{"compound": "SrAg2Te2", "space_group": "I4/mmm", "method": "HSE06", "atomic volume [Å³/atom]": 28.0}
{"compound": "RuCuZn₂ intermetallic", "space_group": "P4₂/mmc", "method": "MACE-MPA-0 (machine-learned potential)", "atomic volume [Å³/atom]": 13.4}